Simulation summary

Formula  Case  Method  Remark  Mean initial-state O 1s binding-energy shift (relative to the same atoms without the defect) [eV]
In-Ga-Zn oxide (amorphous, 3:2:1 metal atomic ratio)  14 O atoms (those within 4 Å of the defect) at an O vacancy (charge 0; the missing O was bonded to 2 In, 1 Ga and 1 Zn; nearest metals In at 1.7 Å, Ga at 1.8 Å, Zn at 2.2 Å, In at 2.4 Å and In at 3.4 Å)  r2SCAN  not checked against measurements; a learned potential made the glass  0.10